DFT results

According to r²SCAN, Mg5Si2O8F2 (space group P21/c) has a shear modulus of 78 GPa and an E of 194 GPa.
At the r²SCAN level, Pu2O2S (space group P-3m1, trigonal) shows a shear modulus of 52 GPa and an E of 134 GPa.